Computed values

Q: What does r²SCAN+rVV10 give for FeSi(110) (space group Pm-3m) (17.4 Å film)?
A: The work function is 5.05 eV.